DFT results

compound, symmetry, functional, result
SrAg₄Sb₂, R-3m, r²SCAN, electric field gradient (EFG) Vzz at strontium nuclei -0.86 ×10²¹ V/m²; EFG asymmetry parameter η at the Sr site 0.00; Sr quadrupolar coupling constant CQ (absolute value) 6.33 MHz; highest nuclear quadrupole resonance frequency of strontium 1.05 MHz; electric field gradient (EFG) Vzz at antimony nuclei 1.98 ×10²¹ V/m²; EFG asymmetry parameter η at the Sb site 0.00
PdAuGa₄, P4/mmm, r²SCAN, electric field gradient (EFG) Vzz at palladium nuclei 0.27 ×10²¹ V/m²; EFG asymmetry parameter η at the Pd site 0.00; Pd quadrupolar coupling constant CQ (absolute value) 4.28 MHz; highest nuclear quadrupole resonance frequency of palladium 1.28 MHz; electric field gradient (EFG) Vzz at gallium nuclei -2.13 ×10²¹ V/m²; EFG asymmetry parameter η at the Ga site 0.95
C₆H₄F₃N, P2₁2₁2₁, r²SCAN+rVV10, electric field gradient (EFG) Vzz at nitrogen nuclei -8.70 ×10²¹ V/m²; EFG asymmetry parameter η at the N site 0.37; N quadrupolar coupling constant CQ (absolute value) 4.30 MHz; highest nuclear quadrupole resonance frequency of nitrogen 3.62 MHz
Nd₃TiSb₅, P6₃/mcm, r²SCAN+rVV10, electric field gradient (EFG) Vzz at titanium nuclei -4.24 ×10²¹ V/m²; EFG asymmetry parameter η at the Ti site 0.00; Ti quadrupolar coupling constant CQ (absolute value) 25.3 MHz; highest nuclear quadrupole resonance frequency of titanium 5.43 MHz